DFT results

According to r2SCAN meta-GGA, Nb4Mo3Re (Pmmm) has a Bader volume averaged over Nb sites of 14.4 Å^3, a Bader volume averaged over Mo sites of 18.0 Å^3 and a Bader volume averaged over Re sites of 20.7 Å^3.

According to r2SCAN meta-GGA, La2Ni3AuSb4 (P-4m2) has a Bader volume averaged over La sites of 22.6 Å^3, a Bader volume averaged over Ni sites of 15.6 Å^3, a Bader volume averaged over Au sites of 23.0 Å^3 and a Bader volume averaged over Sb sites of 24.6 Å^3.

At the r2SCAN meta-GGA level, cubic LaScAgAl intermetallic (F-43m) shows a Bader volume averaged over La sites of 23.5 Å^3, a Bader volume averaged over Sc sites of 14.3 Å^3, a Bader volume averaged over Ag sites of 28.1 Å^3 and a Bader volume averaged over Al sites of 31.0 Å^3.

According to r2SCAN meta-GGA, ScTiPdPt (F-43m) has a Bader volume averaged over Sc sites of 9.9 Å^3, a Bader volume averaged over Ti sites of 10.5 Å^3, a Bader volume averaged over Pd sites of 21.1 Å^3 and a Bader volume averaged over Pt sites of 25.3 Å^3.

At the r2SCAN meta-GGA level, monoclinic sodium thiosulfate (P2<sub>1</sub>/c) shows a Bader volume averaged over Na sites of 9.0 Å^3, a Bader volume averaged over S sites of 19.6 Å^3 and a Bader volume averaged over O sites of 17.2 Å^3.

According to r2SCAN meta-GGA, orthorhombic Co<sub>2</sub>Ni<sub>3</sub>Ir intermetallic (Cmmm) has a Bader volume averaged over Co sites of 10.3 Å^3, a Bader volume averaged over Ni sites of 10.5 Å^3 and a Bader volume averaged over Ir sites of 16.3 Å^3.

According to r²SCAN+rVV10, triclinic C<sub>12</sub>H<sub>13</sub>CdCl<sub>2</sub>N<sub>5</sub> (P-1) has a Bader volume averaged over Cd sites of 17.7 Å^3, a Bader volume averaged over C sites of 9.9 Å^3, a Bader volume averaged over N sites of 12.0 Å^3, a Bader volume averaged over H sites of 6.0 Å^3 and a Bader volume averaged over Cl sites of 32.1 Å^3.

At the r²SCAN+rVV10 level, C8H6Br4 (P21/c) shows a Bader volume averaged over C sites of 9.8 Å^3, a Bader volume averaged over H sites of 6.1 Å^3 and a Bader volume averaged over Br sites of 34.6 Å^3.